Calculated properties

[DFT (PBEsol)] NH₂/NH-terminated β-Si₃N₄(0001) (6.0 NH₂ nm⁻², 6.0 NH nm⁻²), band of the scissor of NH2 bonded to Si (5 modes per cell) at the reacting site before the step N-H* + Hf(NEtMe)4 → N-Hf(NEtMe)3* + HNEtMe, 1.5 nm² supercell (remark: not checked against measurements; rough, from few k-points): per-cell infrared absorption intensity summed over x and y in the surface plane = 49 km/mol
[r2SCAN+rVV10//PBE0-D3(BJ)] gas-phase reaction Al3H3(CH3)6 → 3 AlH(CH3)2 (remark: not checked against measurements): dissociation enthalpy ΔH_diss at 298 K = 259.6 kJ mol⁻¹
[CCSD(T)//ωB97X-D3(BJ)] the gas-phase dissociative ionization e⁻ + IrFCl → IrCl + F⁺ + 2 e⁻ (remark: not checked against measurements): thermochemical reaction threshold ΔE(0 K) = 22.01 eV
[harmonic transition-state theory on RPBE//rev-vdW-DF2] the reaction SiCl3F* → SiCl3* + F* on Si-terminated CoSi2(111) (remark: the reactant is unbound in this method, so this means little): decadic logarithm of the forward rate coefficient in s⁻¹ at 200 °C = -3.6, decadic logarithm of the forward rate coefficient in s⁻¹ at 300 °C = -0.8, decadic logarithm of the forward rate coefficient in s⁻¹ at 400 °C = 1.1
[DFT (r2SCAN)] β-Ga2O3 (C2/m), Be on Ga's site, tetrahedral Ga site, charge -1: smallest eigenvalue of the on-site force-constant matrix of Be = 7.0 eV/Å², middle eigenvalue of the on-site force-constant matrix of Be = 12.2 eV/Å², on-site force constant of Be along the stiffest direction = 15.4 eV/Å²
[DFT (r2SCAN)] H-occupied O vacancy in amorphous In-Zn oxide with In:Zn = 1:2, H attached to both Zn (1.71 Å) and In (1.96 Å), 2.69 Å from the closest O, charge state q = -1 (remark: a learned potential made the glass; this method's wavenumbers just missed their lab check): highest harmonic vibrational frequency of H = 1479 1/cm, Bader atomic charge of H = -0.48 e
[ωB97M-V without VV10//ωB97X-D3(BJ)] gaseous Rh(OMe)3, name: trimethoxorhodium: electric dipole moment = 3.18 D
[DFT (r2SCAN)] amorphous InGaZnO4 (cooled at 270 K/ps), Zn atom (bonded to 5 O; 3.03 Å from the defect) at interstitial H (charge +1; as a hydroxyl; nearest metals Ga at 2.3 Å, Ga at 2.7 Å, Zn at 2.7 Å, In at 2.8 Å and Zn at 3.0 Å) (remark: such values missed their lab check; a learned potential made the glass): C_Q(⁶⁷Zn) = 21.6 MHz, EFG asymmetry parameter η = 0.56
[r2SCAN+rVV10] isolated Ru adatom on Au(100) (remark: the adatom is metastable, as it's lower once it enters or rearranges the surface): shortest distance to an Au atom at the most stable adsorption site = 2.61 Å, vertical adatom height in the most favourable adsorption site, referenced to the clean surface's outermost atom = 1.26 Å, Bader charge in the ground-state adsorption site = 0.45 e, adatom spin moment magnitude (Hirshfeld) at the preferred adsorption site = 2.56 μ_B
[B3LYP-D4/C-PCM] third transition state in the aqueous cleavage of the Si-O bond of Si(OH)F2-OSiH3 (a cluster model of SiO2) by HF with H3PO4, 3 further explicit waters, etchant at 1 mol/L, its parts already together, associative path; at this point: Si-O breaks: internuclear distance of the scissile Si–O bond to the leaving group = 2.247 Å, magnitude of the imaginary vibrational frequency = 97 1/cm
[HSE06 ΔSCF on r2SCAN+rVV10 geometries] α-cristobalite SiO₂(101) surface with 2.4 OSi(CH3)3 and 2.4 OH groups per nm², surface C atom (bonded to 3 H, and to F of the adsorbate; 0.9 Å below the adsorbate-free surface's top heavy atom) beside reacted XeF2 (split into Xe (with no bond to the surface), F (on Si) and CH3F (with CH3 from the slab, with no bond to the surface)), adsorbed at an areal density of 0.61/nm² (remark: its lab check passed, but had no case like this; one of several forms of this termination; other products may be lower): carbon 1s ionisation energy referred to the adsorbate-free surface's vacuum level after calibration against a single measured line = 292.11 eV
[ωB97M-V//ωB97X-D3(BJ)] the gas-phase ion-pair formation e⁻ + SbCl2(NHMe) → SbCl(NHMe)⁺ + Cl⁻ + e⁻ (remark: not checked against measurements): thermochemical reaction threshold ΔE(0 K) = 6.97 eV
[r2SCAN+rVV10] Mo(NMe2)4 adsorbed on bare TiN(100), associative (non-dissociative) adsorption at 0.86 nm⁻²: net Bader charge of the adsorbate = -0.80 e, Φ(with adsorbate) − Φ(without adsorbate) = 0.14 eV, unsigned net spin moment of the adsorbate by Hirshfeld population analysis = 2.07 μ_B
[r2SCAN (VASP)] SiC (P6₃mc, no. 186), substitutional In on the Si site at the (6,2) double Shockley stacking fault on the (0001) plane, 4H stacking, Zhdanov indices ordered towards the Si face, total charge -1 e: Bader charge of In at the site nearest the fault plane = 1.2 e, d_min(In–C) at the site closest to the fault plane = 2.120 Å, off-center displacement of In at the site closest to the fault plane = 0.00 Å, Q_Bader(In), far from the fault = 1.2 e, minimum In–C distance far from the fault plane = 2.122 Å, In off-site displacement (far from the fault plane) = 0.01 Å
[scalar-relativistic CCSD(T)] Cl–Ag pair (neutral atoms, isolated), lowest state identified, spin-unrestricted SCF (remark: unlike r2SCAN's): excess of α over β electrons at an interatomic distance of 0.4 Å = 0.00
[B2GP-PLYP-D3(BJ)//ωB97X-D3(BJ)] gas-phase ion-pair formation e⁻ + SiCl2(OMe2) → SiCl(OMe2)⁺ + Cl⁻ + e⁻ (remark: not checked against measurements): thermochemical reaction threshold ΔE(0 K) = 6.66 eV